Calculations on rhombohedral Ag1 Co4 (R-3m) with r2SCAN yield a volume of 12 A^3/atom.
Calculations on trigonal Br4 H2 Lu1 Sc1 (P-3m1) (2/2 SL) with rev-vdW-DF2 yield a heat of formation of -1.6 eV atom⁻¹.
With MS0, we obtain for tetragonal Cu1 Ta1 Ti1 (P4/nmm) (remark: doubtful: it includes the strain energy of another functional's geometry) a heat of formation of -0.1 eV atom⁻¹.
With PBEsol, we obtain for Cr4AsP (P4/mmm) (1 + 1 superlattice) (remark: not the ground state) a heat of formation of 0.1 eV atom⁻¹.